According to DFT-PBEsol, CoNi4Si10 (space group I4/mmm) (-2% uniaxial strain along [100]) has a lattice constant c of 27.19 Å, a density of 4.972 g/cm³, a mean distance to the nearest neighbour of 2.304 Å, a shortest distance from Si to its first shell of neighbours of 2.290 Å, a longest distance from Si to its first shell of neighbours of 2.760 Å and a mean transverse strain of 0.747 %.